* GaAl4P5 in I-4, (100) surface, 4.3 Å film: GGA-PBE (remark: doubtful: it includes the strain energy of another functional's geometry) specific surface energy 1.15 J/m²
* BaEuSi4 in P-3m1, neutral C interstitial, 24-atom cell: GGA-PBE electronic DOS in a window of about ±0.4 eV centered on the Fermi energy 0.744 states/eV per atom, spin polarization ratio near the Fermi energy 45.69 %, total magnetic moment per cell 27.11 Bohr magnetons, highest spin magnetic moment among all atomic sites 6.661 Bohr magnetons
* ordered Ge₀.₅Si₀.₅C in R3m, rhombohedral, (112̄0)-oriented surface, hydrogen-terminated film, 4.7 Å thick: GGA-PBEsol VBM depth below vacuum 4.97 eV
* ordered Ga₀.₅Al₁.₅O₃ in R3̄, rhombohedral, (112̄0)-oriented surface, t_film = 4.8 Å: PBE0@PBE CBM depth below vacuum 3.19 eV